yttrium aluminum gallium oxide Y2AlGaO6 (R3, #146) by PBE -> calculated band gap 5.06 eV
tantalum vanadium nitride Ta5VN6 (P-6, #174) by r²SCAN -> density of states within about 0.4 eV of the Fermi level 0.155 states/eV per atom
2H-TaS2 (P63/mmc), sheet, 2 layers by PBE+D3(BJ) -> mean distance to the nearest neighbour 2.469 Å, height between the outermost atoms 9.167 Å, mean spacing of the layers 6.028 Å
Cd2Hg3Se2Te3 (0 1 0) surface (Cm, #8), 6.9-Å-thick slab by MACE-MPA-0 (machine-learned potential) -> surface energy 0.15 J/m2
mercuric sulfide (P63mc, #186), S-site As (site 1 of 3), sublattice concentration 1/18 by PBEsol -> substitution energy 1.30 eV
palladium by LDA (VWN) (remark: doubtful: the average over energy may be far from the value at the Fermi level itself, and can even change the other way) -> density of states within about 0.2 eV of the Fermi level 2.141 states/eV per atom
antimony(III) telluride (R-3m, #166), 2D sheet, number of layers: 3 by HSE06 -> electron affinity 4.19 eV
MnP-type nickel monosilicide (0 0 1) surface, 11.2-Å-thick slab by PET-OMat-S (machine-learned potential) -> surface energy 1.81 J/m2
Y3BiO4SeS (Amm2, #38) by PBEsol -> electron effective mass 0.97 m_e
Co4HfZrSiGe3 (Amm2, #38) by MACE-MPA-0 (machine-learned potential) -> volume 14.3 Å³/atom
InGa3Al4P6As2 (Cm) by PBE -> density 3.593 g/cm³, mean distance to the nearest neighbour 2.405 Å, lattice constant a 13.74 Å, lattice constant b 7.955 Å, lattice constant c 7.950 Å, β of the conventional cell 125.3 °
BeCd4Se2Te3 (Cm, #8) by PBEsol+D3 -> hole mass (harmonic mean over directions) 0.188 m_e